First-principles data

## CuNiSr (P-6m2)
r2SCAN meta-GGA results
unscreened Drude plasma frequency ħω_p: 4.32 eV
lowest principal unscreened plasma frequency: 3.35 eV
lowest volume plasmon energy E_p: 7.35 eV
solar absorptivity of the opaque material: 48 %
visible light transmittance of a 10 nm film: 27 %
spectral width of the hyperbolic regime: 0.00 eV

## C18H11ClN2S (P-1)
r²SCAN+rVV10 shifted to the HSE06 gap results
real part of the refractive index at 589 nm with the electric field 21° off the b axis: 1.73
refractive index at 589 nm at 26° to the c axis: 1.93
real part of the refractive index at 589 nm with the electric field 41° off the a axis: 2.17

## La4Ge2Te (I-42d)
r2SCAN meta-GGA results
theoretical energy gap including spin-orbit interaction: 0.00 eV

## Cm2(CN2)3 (C2/m)
r2SCAN meta-GGA results
total moment μ_tot: 0.00 μB per formula unit

## PuPb3 (Pm-3m)
r2SCAN meta-GGA results
ε_2^inter(3 eV): 12
ε_2^inter(5 eV): 7.8

## Am2YO6 (Immm)
r2SCAN meta-GGA results
total DOS at the Fermi energy calculated with SOC: 0.49 per eV per atom

## Sn2AlSc6 (P-62m)
r2SCAN meta-GGA results
total DOS at the Fermi energy calculated with SOC: 0.51 per eV per atom

## CrBiO4F (C2/m)
HSE06 hybrid DFT results
theoretical smallest direct band-gap energy E_g,dir: 3.60 eV
theoretical energy gap including spin-orbit interaction: 3.27 eV
theoretical minimum direct band gap with spin-orbit coupling: 3.49 eV

## NaI·2H2O (P-1)
r²SCAN+rVV10 results
bulk modulus: 17 GPa

## LaSi2P6 (Cmc21)
r2SCAN meta-GGA results
bulk modulus: 66 GPa

## C5H8N10 (P21)
r²SCAN+rVV10 results
m*_DOS (electrons): 12 m₀
N_c at 300 K: 1e+21 cm⁻³
energy separation between the two lowest conduction bands: 0.00 eV
m_h: 46 m₀
valence band DOS mass: 20 m₀
VB effective density of states at 300 K: 2.3e+21 cm⁻³

## K7Au3O2 (I4/mmm)
r2SCAN meta-GGA results
m*_DOS (electrons): 1.9 m₀
N_c at 300 K: 6.6e+19 cm⁻³
energy separation between the two lowest conduction bands: 0.25 eV
m_h: 2.3 m₀
valence band DOS mass: 8.0 m₀
VB effective density of states at 300 K: 5.7e+20 cm⁻³